First-principles data

* ordered Ga$_{1.5}$Al$_{0.5}$O$_3$ (Cm): PBE+D3 m$_e$* 0.27 m₀
* Al$_2$In$_3$BN$_6$ (Cm): DFT (PBE) m$_e$* 0.18 m₀
* ordered Sn$_{0.5}$Si$_{0.5}$O$_2$ (P2$_1$): DFT (PBEsol) m$_e$* 0.59 m₀
* ordered Si$_{0.5}$Ge$_{2.5}$N$_4$ (Pm): vdW-DF2 m$_e$* 0.31 m₀
* RbCdI3 (P63mc): DFT (PBEsol) m$_e$* 0.62 m₀
* Ba2TiSnO6 (P4/mmm), -1.2% uniaxial strain along [001]: DFT (r2SCAN) (remark: doubtful) m$_e$* 0.73 m₀
* SnZr$_2$SiO$_8$ (I$\bar{4}$m2): DFT (PBEsol) m$_e$* 0.73 m₀
* WTeMo$_2$O$_{12}$ (P4): DFT (PBE) (remark: doubtful) m$_e$* 0.23 m₀
* ordered Sn$_{0.25}$Si$_{0.75}$O$_2$ (P1): DFT (PBEsol) m$_e$* 0.86 m₀
* Sn$_5$O$_6$ (P2$_1$/c): GLLB-SC m$_e$* 0.64 m₀
* Li$_2$H$_2$NCl (Pm): DFT (PBE) m$_e$* 0.42 m₀
* La2ScTaO7 (Cmmm, #65), lattice parameters set to La2LuTaO7 values: RPBE m$_e$* 2.14 m₀